We ran DFT (PBEsol) on GeC (F4̄3m, No. 216) (at the lattice parameters of SiC) and found that its electron effective mass is 0.31 m_e.
We ran DFT (PBE) on NbW₂Mo₂ (Cm, No. 8) ((001) in-plane biaxial strain of +2.4%) and found that its volume is 16.8 Å³/atom.
We ran HSE06 hybrid DFT on a freestanding sheet of MgO and found that its ionization potential is 5.98 eV.
When KBiRu₂O₆ (P4/mmm, No. 123) is calculated with MACE-MPA-0 (machine-learned potential), the elastic constant C44 is 57.58 GPa, the Poisson's ratio (Hill average) is 0.341, the longitudinal speed of sound in a polycrystal is 5.737 km/s, the transverse speed of sound in a polycrystal is 2.817 km/s and the elastic Debye temperature is 404.4 K.
When V6GeSi (Pm-3) is calculated with DFT (PBE), the lattice constant a is 4.730 Å, the density is 6.376 g/cm³, the mean distance to the nearest neighbour is 2.386 Å, the shortest distance from Si to its first shell of neighbours is 2.630 Å and the longest distance from Si to its first shell of neighbours is 2.630 Å.
We ran PW91 on Ti₄Nb₂CN₅ (P3̄m1, No. 164) (remark: doubtful: it includes the strain energy of another functional's geometry) and found that its formation energy is -1.55 eV/atom.
We ran DFT (PBEsol) on SnSb (Pmna, No. 53) ((001) in-plane biaxial strain of -2%) and found that its longest distance from Sn to its first shell of neighbours is 3.198 Å and its strain normal to the (001) plane is 2.149 %.
We ran PBE+U on Mn2CoMoO6 (R3) and found that its volume is 11.5 Å³/atom.
We ran SCAN on Ba₂ScNbO₆ (P4/mmm, No. 123) and found that its theoretical band gap is 0.87 eV.
When WS₃ (P4/ncc, No. 130) is calculated with r2SCAN meta-GGA, the theoretical smallest direct gap is 1.036 eV.
When SrNiSi₂O₆ (C2/c, No. 15) is calculated with DFT (PBEsol), the largest spin moment on one atom is 1.650 μB.
We ran PBE+D3(BJ) on W₄Se₇Te (P3m1, No. 156) ((0001) in-plane biaxial strain of -4.5%) and found that its strain normal to the (0001) plane is 1.856 %.